DFT results

With r²SCAN+rVV10, we obtain for the (010) surface plane of As4S3Se2 (C2/c) (S-terminated, with Se2S2 beneath) a calculated band gap at the surface of 0.88 eV.

Calculations on the (110) surface plane of silver metagermanate (Cmc21) (Ag-terminated, with O beneath) with r²SCAN yield a calculated band gap at the surface of 0.30 eV.

Calculations on the (210) surface of ZnO2 (Pa-3) (ending in half a plane of O over half a plane of Zn, half a plane of O and O) with r²SCAN yield a calculated band gap at the surface of 2.42 eV.

Calculations on the (01-1) surface of Cs4Re6(CN)4S9 (P-1) (ending in N over N and Cs) with r²SCAN+rVV10 yield a calculated band gap at the surface of 1.65 eV.

Calculations on the (10-4) surface plane of manganese(II) phosphate (P21/c) (O-terminated, with O beneath) with r²SCAN+U yield a calculated band gap at the surface of 3.34 eV.

Calculations on the (110) surface plane of AlO6SbZr (P42nm) (terminated by 2 O, with O beneath) with r²SCAN yield a calculated band gap at the surface of 2.39 eV.

Calculations on the (101) surface plane of gold(I) iodide (P42/ncm) (terminated by a half-occupied layer of Au, with I beneath) with r²SCAN+rVV10 yield a calculated band gap at the surface of 1.59 eV.

With r²SCAN+rVV10, we obtain for the (10-12) surface plane of As4GeSe7 (P-3m1) (Se-terminated, with AsSe beneath) a calculated band gap at the surface of 0.53 eV.